Computed values

| compound | symmetry | case | theory | DOS within ~0.4 eV of EF [states/eV per atom] |
|---|---|---|---|---|
| TiAl3 | P63/mmc | neutral Ti vacancy, 48-atom cell | PBEsol | 0.532 |